{"compound": "5-atom Ni cluster on the bare RuO2(110) surface", "system": "lowest heaped or upright form", "method": "GGA-PBEsol", "remark": "the slab's magnetism may be an artefact", "minimum Ni-Ni interatomic distance in the cluster [Å]": 2.29, "shortest adsorbate–O(surface) distance [Å]": 1.83, "cluster net charge from Bader analysis [e]": 1.49, "total Hirshfeld spin moment of the cluster [μ_B]": 3.4, "cluster–support adhesion energy, E_adh (gas-phase cluster fixed in the adsorbed geometry as reference, positive for binding) [eV]": 9.08}